Q: What does CCSD(T)//ωB97X-D3(BJ) give for the gas-phase dissociative ionization e⁻ + AlH2(OH2) → AlH2 + H2O⁺ + 2 e⁻ (remark: not checked against measurements)?
A: The 0 K thermochemical threshold energy is 13.16 eV.

Q: What does ωB97M-V//ωB97X-D3(BJ) give for the gas-phase ion-pair formation e⁻ + RuBr2 → RuBr⁺ + Br⁻ + e⁻ (remark: not checked against measurements)?
A: The 0 K thermochemical threshold energy is 8.10 eV.

Task: estimate the CCSD(T)//ωB97X-D3(BJ) result for gas-phase CO⁺ formation via e⁻ + MoBr2(CO) → MoBr2 + CO⁺ + 2e⁻ (remark: not checked against measurements).
Answer: 0 K thermochemical threshold energy 15.03 eV

Task: estimate the ωB97M-V//ωB97X-D3(BJ) result for the gas-phase dissociative ionization e⁻ + Si(OH)4 → Si(OH)3⁺ + OH + 2 e⁻ (remark: not checked against measurements).
Answer: 0 K thermochemical threshold energy 12.50 eV

Task: estimate the r²SCAN-D4//ωB97X-D3(BJ) result for the electron-impact fragmentation of ReO2(OH) gas into the positive ion ReO2⁺ and the negative ion OH⁻ (remark: not checked against measurements; a ground state's spin is unsure).
Answer: 0 K thermochemical threshold energy 12.74 eV

Task: estimate the r²SCAN-D4//ωB97X-D3(BJ) result for the gas-phase ion-pair formation e⁻ + TiCl(OEt) → TiCl⁻ + OEt⁺ (rearranged) + e⁻ (remark: not checked against measurements).
Answer: 0 K thermochemical threshold energy 10.22 eV

Q: What does CCSD(T)//ωB97X-D3(BJ) give for the gas-phase ion-pair formation e⁻ + c-C4H2F4 → C4HF4⁺ (SMILES FC1(F)[C]=CC1(F)F) (rearranged) + H⁻ + e⁻ (parent molecule: 3,3,4,4-tetrafluorocyclobutene) (remark: not checked against measurements)?
A: The 0 K thermochemical threshold energy is 12.06 eV.

Q: What does CCSD(T)//ωB97X-D3(BJ) give for the fragmentation of an isolated Os(OH)3 molecule into Os(OH)2⁻ and OH upon electron attachment (remark: not checked against measurements)?
A: The 0 K thermochemical threshold energy is 1.85 eV.